First-principles data

TlBaBiSnTe5 in Cmc21 was studied in r2SCAN+rVV10, where its modulus of rigidity equals 12 GPa and its Young's modulus equals 32 GPa.
sodium hydride (NaH) in F-43m was studied in r2SCAN, where its modulus of rigidity equals 6.9 GPa and its Young's modulus equals 18 GPa.
L12 La3In in Pm-3m was studied in r2SCAN, where its modulus of rigidity equals 23 GPa and its Young's modulus equals 58 GPa.
Within r2SCAN+rVV10, Rh2O3(II)-type indium(III) oxide is found to have a modulus of rigidity of 76 GPa and a Young's modulus of 201 GPa. In the lab, In2O3 (phase not stated) shows a Young's modulus of 160.03 GPa (film, 298 K, crystallised by plasma bombardment at -800 V bias, on glass, 30 nm indentation depth, nanoindentation).
Within r2SCAN+U, Rb2VCl4F in P4/mmm is found to have a modulus of rigidity of 12 GPa and a Young's modulus of 31 GPa.
MnPtSi in Pnma was studied in r2SCAN, where its modulus of rigidity equals 51 GPa and its Young's modulus equals 136 GPa.
Within r2SCAN+rVV10, barium azide (Ba(N3)2) in P2_1/m is found to have a modulus of rigidity of 12 GPa and a Young's modulus of 32 GPa.
BaHgTe2 in Pnma was studied in r2SCAN+rVV10, where its modulus of rigidity equals 12 GPa and its Young's modulus equals 32 GPa.
Re2OsC in P-3m1 was studied in r2SCAN, where its modulus of rigidity equals 271.8 GPa and its Young's modulus equals 671 GPa.
Na2GeSe3 in Cmc2_1 was studied in r2SCAN+rVV10, where its modulus of rigidity equals 7 GPa and its Young's modulus equals 20 GPa.
PrPt2Be in P6_222 (NM calculation) was studied in PBE, where its modulus of rigidity equals 34 GPa and its Young's modulus equals 94 GPa.
Within r2SCAN, LiCoNiSi in F-43m is found to have a modulus of rigidity of 106 GPa and a Young's modulus of 259 GPa.
Within r2SCAN, SrAlSn in P3m1 is found to have a modulus of rigidity of 32 GPa and a Young's modulus of 76 GPa.
K4NiPdC4 in P-3m1 was studied in r2SCAN+rVV10, where its modulus of rigidity equals 17 GPa and its Young's modulus equals 45 GPa.
Within r2SCAN, CoZnGe in P4/nmm is found to have a modulus of rigidity of 60 GPa and a Young's modulus of 156 GPa.
HgSnTeO6 in P42nm was studied in r2SCAN+rVV10, where its modulus of rigidity equals 47 GPa and its Young's modulus equals 130 GPa.